First-principles data

## MoSiC2 (space group P-4m2, #115)
PET-OMat-S (machine-learned potential) results
remark: doubtful: the cell and its end members may not have kept one structure
energy of mixing from SiC and MoC in the F-43m structure: 293.7 meV/atom